the aqueous conversion of [TaO(C6H5O7)(OH)2]²⁻ (distorted octahedral, singlet, ligand bound by 1 alcohol O and 2 carboxyl O, protonated at carboxyl O) to [Ta(C6H4O7)(OH)3(H2O)]²⁻ (pentagonal bipyramidal, singlet, ligand bound by 1 alcohol O and 2 carboxyl O) (balanced by liquid water; ligand, in any protonation state: citrate) was studied in PBE0-D3(BJ)/SMD//B3LYP-D4 with no outer waters (remark: not checked against measurements), where its standard Gibbs energy change at 25 °C equals 35.0 kJ/mol.
Within DD-r2SCAN, F on the O site adjacent to H at an interstitial site in α-quartz SiO2 (spin state with total moment 0 μB for defect charge +2 and 1 μB for defect charge +1, metastable form of the defect at charge +1) (remark: one charge is never the lowest (negative U); the pair isn't bound at some charges; such values missed their lab check) is found to have a relaxation energy (charge +2, from the geometry of charge +1) of 3.15 eV.
H_i in the interfacial region of Al2O3 on Ge(001) (7.0 Å into the Ge from interface 2 (lower Ge(001) face against Al2O3), q=+1 bonding 2 Ge, q=-1 bonding 1 Ge) was studied in DFT-HSE06 (remark: one site in one model; a metastable level; this method missed its lab check), where its vertical level above valence band of Ge (charge 0 to +1) equals 0.48 eV, its relaxation energy after the vertical transition (charge 0 to +1) equals 0.07 eV and its mass-weighted displacement ΔQ between the charge states (+1/0) equals 1.8 amu^½ Å.
Within DFT-HSE06, a substitutional In impurity adjacent to a monovacancy in cubic diamond (C) (at the energy minimum of the migration path) (remark: depends on the cell's size; the same calculation in r2SCAN missed its lab check) is found to have a relaxation volume (charge -2, Fermi level at the valence band top) of 11.0 Å³ and a relaxation volume (charge -2, Fermi level at the conduction band bottom) of 9.3 Å³.
Within r2SCAN+rVV10, single Ca atom on unsupported 1H-phase MoSe2 monolayer with a pore left by removing one Mo and its full shell of six Se (relaxed adsorption geometry) is found to have a Bader charge of Ca of 1.48 e, a Hirshfeld moment of Ca of 0.03 μB, a net spin moment of 2 μB, a shortest Ca-Se distance of 3.09 Å and a shortest Ca-Mo distance of 3.50 Å.
Within DFT-r2SCAN, an O atom (bonded to 3 Ga; 2.98 Å from the defect) at interstitial H (charge -1; as a hydroxyl; nearest metals Ga at 2.4 Å, Ga at 2.6 Å, Ga at 2.8 Å, Ga at 2.8 Å and Ga at 2.9 Å) in amorphous Ga2O3 (remark: not checked against measurements; a learned potential made the glass; metals trap two of the electrons; without the cell's charged background, about 0.2 eV higher per unit of positive charge; with the core hole its sign may differ) is found to have an initial-state O 1s binding-energy shift (relative to its element's mean in the defect-free film) of -0.16 eV and an initial-state O 1s binding-energy shift (relative to the same atom without the defect) of -0.18 eV.
(0001)-oriented wurtzite Al0.67Sc0.33N between shorted (111)-oriented rhodium electrodes (8 cation planes thick, ordered alloy with zigzag chains of the rarer cation, fcc Rh strained to fit the film, abrupt single-domain model, polarized from bottom to top, with one N moved from the film's outermost layer into the electrode at the bottom interface, one per 83 Å², neutral cell, planes counted from the interface that the polarization points away from) was studied in r2SCAN+rVV10 (remark: not checked against measurements), where its mean cation Bader charge in cation plane 7 equals 2.22 e and its mean cation Bader charge in cation plane 8 equals 2.15 e.
Within HSE06 on r2SCAN geometries, an O atom (neighbours Zn at 1.98 Å (which has 5 O), In at 2.13 Å (6 O), In at 2.20 Å (4 O), In at 2.23 Å (6 O); 3.9 Å from the defect) at an O vacancy holding one H (charge -1; as H on metal; the missing O was bonded to 4 In; nearest metals In at 1.8 Å, In at 1.9 Å, In at 2.1 Å, In at 2.8 Å and Ga at 3.7 Å) in amorphous In-Ga-Zn oxide (In:Ga:Zn = 5:1:3) (remark: such values missed their lab check; a learned potential made the glass; it may ionize in a larger cell; metals trap two of the electrons, and in HSE06 such forms are almost never as stable as charge +1; the sign means little, as η is near 1) is found to have a quadrupole coupling C_Q of ¹⁷O of 3.19 MHz and a field-gradient asymmetry η of 0.91.
Within TASK on r2SCAN+rVV10 geometries, a shorted capacitor of wurtzite Al0.67Sc0.33N (0001) between Ti-ended TiN(111) electrodes (8 cation planes thick, ordered alloy with zigzag chains of the rarer cation, rock-salt TiN strained to fit the film, single domain, with 1/3 F added for each outermost cation at its top interface, polarized away from the top interface) (remark: not checked against measurements; the electrode is strained by up to 5.6%; an interface reacted; a band edge is near the Fermi level in r2SCAN+rVV10, so carriers may spill into the film) is found to have a shift of the top interface's electron barrier from the stoichiometric interface's of -0.39 eV.
Within DFT-r2SCAN, Zn2SnO4 (P4122) with 6.25% of the Zn sites occupied by Zr (1.5×10²¹ cm⁻³) (dopants neutral and periodically repeated, 6-fold coordinated by O, cell held at the undoped r2SCAN lattice, Wyckoff site symmetry 2) (remark: the same calculation in HSE06 missed its lab check; another form is close in energy, and other methods may prefer it) is found to have a change from spin-orbit coupling in the optical effective mass (undoped host with as many electrons in rigid bands) of 0.0 %.
Within DFT-HSE06, a substitutional Sb impurity adjacent to a monovacancy in Ge-I (at the measured lattice, charge 0, spin 1/2, about Cs symmetry, nucleus: Ge with 4 Ge at 2.45 to 2.47 Å, 2.47 Å from the atom with the most spin) (remark: the isotropic part lacks core polarization) is found to have a principal ⁷³Ge hyperfine value (smallest in size) of -4.33 MHz, a principal ⁷³Ge hyperfine value (middle in size) of -5.23 MHz and a principal ⁷³Ge hyperfine value (largest in size) of -11.3 MHz.
Cr on the Ge site in rutile GeO2 (charge 0, spin 1, about D2h symmetry, nucleus: O with 3 Ge at 1.88 to 1.91 Å, 3.92 Å from the atom with the most spin, mean of 8 alike) was studied in r2SCAN on HSE06 geometries (remark: in a test radical the isotropic part was over 25% off the all-electron value), where its isotropic ¹⁷O hyperfine coupling a equals -0.41 MHz and its axial ¹⁷O hyperfine coupling b (A∥ = a + 2b) equals -0.11 MHz.